First-principles data

Crystal	Space group	Functional	Result
ScRuSn4	I4/mcm	r2SCAN	Sn 5p orbital occupancy per atom 2.6; DOS-weighted average of E − EF over occupied Sn 5p states -3.43 eV
K2RuBr4Cl2	C2/m	r2SCAN+rVV10 shifted to the HSE06 gap	static refractive index n(0) 2.08; high-frequency dielectric constant ε∞ 4.35; refractive index at 589 nm 2.28; double refraction at long wavelengths 0.037; Δn(589 nm) 0.138; E_onset (direct absorption, α = 1/μm) 2.56 eV
Li2FeO3	C2	r2SCAN+U	avg. Bader charge (Li) 0.90 e; avg. Bader charge (Fe) 1.94 e; avg. Bader charge (O) -1.25 e
Sc3Ag2C	Cmmm	r2SCAN	C44 22.2 GPa; C55 46.8 GPa; C66 9.1 GPa
Cu2Au8Ga	C2/m	r2SCAN	principal EFG component Vzz at the Cu site -0.38 ×10²¹ V/m²; asymmetry parameter of the electric field gradient at Cu 0.73; magnitude of e²qQ/h at the Cu site 2.04 MHz; position of the highest-frequency peak in the copper NQR spectrum 1.11 MHz; principal EFG component Vzz at the Ga site -4.93 ×10²¹ V/m²; asymmetry parameter of the electric field gradient at Ga 0.35
RbCdIn6	P4/mmm	r2SCAN	distance between nearest indium atoms 2.88 Å; closest Cd–In contact distance 3.00 Å; closest Rb–In contact distance 3.91 Å
KLiB2Br8	R-3	r2SCAN+rVV10	energy above the ground-state hull 17 meV atom⁻¹; atomisation energy per atom 3.24 eV atom⁻¹; crystal density 3.77 g cm⁻³
Y2ScTe4	C2/m	r2SCAN+rVV10	net magnetization 0.00 Bohr magnetons per atom